Calculated properties

r²SCAN predicts that Cu2InSe2S (Cc) has a Cu 3d projected DOS at the Fermi level (states/eV per Cu atom) of 0.57, an In 5s projected DOS at the Fermi level (states/eV per In atom) of 0.014, an In 5p projected DOS at the Fermi level (states/eV per In atom) of 0.048, a Se 4p projected DOS at the Fermi level (states/eV per Se atom) of 0.67 and a S 3p projected DOS at the Fermi level (states/eV per S atom) of 0.23.
r²SCAN gives Y6AlS4 (Cmcm) a reflectance at 450 nm of 36 %, a reflectance at 550 nm of 51 %, a reflectance at 633 nm of 56 % and a reflectance at 650 nm of 57 %.
r²SCAN gives Cu3GeS4 (Pmn2_1) an energy width ΔE of the hyperbolic window of 0.01 eV and a ⟨ε_2^inter⟩ (800–2500 nm) of 6.7.
r2SCAN+U predicts that Cu2Mn3Cr(PO4)6 (P1) has a formation energy of -2.12 eV per atom.
r2SCAN+U+rVV10 predicts that MnTeF2 (R-3m) has a charge-current spin polarization P_j of 0.0 %.
r²SCAN gives Mg2Ga6Sn (Imm2) a bulk modulus K of 56 GPa.
r²SCAN predicts that Na4MoO5 (P-1) has a formation energy of -2.06 eV per atom.
r²SCAN gives La2MgRh4P3 (P-4m2) a reflectance at 450 nm of 47 %, a reflectance at 550 nm of 44 %, a reflectance at 633 nm of 44 % and a reflectance at 650 nm of 44 %.
r2SCAN+rVV10 gives PaZrI6 (P-31m) a hole mass parallel to the c-axis of 2.6 m_e.
r²SCAN predicts that Ba7In10 (R-3m) has a free-carrier plasma frequency of 1.65 eV, a root-mean-square Fermi velocity of 2.97 ×10⁵ m/s, a product of resistivity and mean free path of 58.0 ×10⁻¹⁶ Ω m², a min. plasma freq. of 1.39 eV, a largest intraband plasma frequency of 1.77 eV and a resistivity × MFP along the best axis of 51.4 ×10⁻¹⁶ Ω m².
r2SCAN+U shifted to the HSE06 gap gives Sr2YFe3O8 (P4/mmm) a refractive index extrapolated to infinite wavelength of 2.10, a high-frequency dielectric constant ε_∞ of 4.42, a RI at 589 nm of 2.18, a long-wavelength birefringence of 0.003, an optical anisotropy Δn (589 nm) of 0.004 and an energy at which direct absorption first reaches 1 per micrometre of 3.43 eV.
r²SCAN gives Na2RhP2 (P4/mbm) a real relative permittivity (n² − k²) at 633 nm of 9.1 and a dielectric loss factor ε″ at 633 nm wavelength of 3.9.
r²SCAN gives Ni4AgZn5 (P4/mmm) an unscreened Drude plasma energy of 6.34 eV, a lowest bare plasma energy over all polarisations of 5.83 eV, a lowest plasmon energy of 12.49 eV, a plasmonic FOM (−Re ε/Im ε) at 633 nm of 0.73, a solar absorptivity of the opaque material of 35 % and a daylight transmittance of a 10 nm film of 38 %.
r²SCAN predicts that Ba3Pd3Ga (C2/m) has a stiffness coefficient c11 of 36.9 GPa, a stiffness coefficient c12 of 19.2 GPa, a stiffness coefficient c13 of 20.6 GPa, a stiffness coefficient c22 of 55.2 GPa, a stiffness coefficient c23 of 29.7 GPa and a stiffness coefficient c33 of 52.4 GPa.
r2SCAN+rVV10 gives LiBiMgBr6 (P-31c) a theoretical direct gap E_g,dir with spin-orbit coupling included of 2.78 eV.
r²SCAN predicts that Sr2AgGe (Fm-3m) has an ε_2^inter(3 eV) of 9.5 and an ε_2^inter(5 eV) of 3.2.